* IrSb3S6 (#11): r²SCAN+rVV10 electron effective mass along b 0.53 mₑ, conduction-band effective mass at 5° from the a axis 0.63 mₑ, electron mass 5° off the ab-plane normal 1.2 mₑ
* NiNa4SeO6 (#5): r²SCAN+U electron effective mass at 7° from [101] 0.49 mₑ, electron effective mass along b 0.54 mₑ, electron effective mass at 10° from [10−1] 0.56 mₑ
* ThLi2Rb2Te4 (#12): r²SCAN+rVV10 electron effective mass along b 0.42 mₑ, electron mass parallel to the c-axis 0.55 mₑ
* Ca6Si2NH (#14): r2SCAN meta-GGA electron mass 3° off the ab-plane normal 0.26 mₑ, electron effective mass along b 0.47 mₑ, conduction-band effective mass at 3° from the a axis 0.50 mₑ
* palladium diselenide (#14): r²SCAN+rVV10 effective electron mass at 23° to the c direction 0.35 mₑ, electron effective mass along b 0.35 mₑ, mn* at 23° to the bc-plane normal 0.85 mₑ
* UCs4Ge8O20 (#14): r²SCAN+U electron effective mass along b 0.50 mₑ, mn* at 11° to the bc-plane normal 0.51 mₑ, effective electron mass at 11° to the c direction 0.52 mₑ
* SnInRbCl6 (#149): r²SCAN+rVV10 me* (∥ ab) 1.2 mₑ, electron mass parallel to the c-axis 0.96 mₑ
* NpCuTlTe3 (#63): r²SCAN+rVV10 me* along a 2.0 mₑ, electron effective mass along b 3.0 mₑ, electron mass parallel to the c-axis 5.5 mₑ
* CsBC2F8 (P21/m): r2SCAN meta-GGA conduction-band effective mass at 22° from the a axis 0.63 mₑ, electron effective mass at 7° from [101] 1.4 mₑ, electron effective mass along b 1.9 mₑ
* PaGeO4F (C2/m): r2SCAN meta-GGA electron effective mass along b 26 mₑ, effective electron mass at 8° to the c direction 36 mₑ
* LaTeO4Cl (C2/m): r2SCAN meta-GGA electron effective mass along b 0.85 mₑ, electron effective mass at 9° from [101] 2.4 mₑ, electron effective mass at 14° from [10−1] 4.2 mₑ
* Ti2ZrPb3O9 (#8): r2SCAN meta-GGA electron effective mass along b 0.70 mₑ, electron effective mass at 21° from [10−1] 0.78 mₑ